GGA-PBEsol gives CdZn₂Te₃ (No. 9) (ε_biax = +0.75% in the (001) plane) (remark: doubtful) a direction-averaged optical dielectric constant of 9.147 and a long-wavelength index of refraction (isotropic average) of 3.024.

r²SCAN predicts that Cs₃H₂I (No. 164) has a direction-averaged optical dielectric constant of 2.812, a long-wavelength index of refraction (isotropic average) of 1.677 and a Δn (n_e − n_o) of 0.012.

r²SCAN predicts that In₂STe₂ (No. 8) has a direction-averaged optical dielectric constant of 7.391 and a long-wavelength index of refraction (isotropic average) of 2.719.

GGA-PBEsol predicts that KTlTeSe₄ (No. 8) (ε_biax = +1.6% in the (001) plane) (remark: doubtful) has a direction-averaged optical dielectric constant of 14.36 and a long-wavelength index of refraction (isotropic average) of 3.789.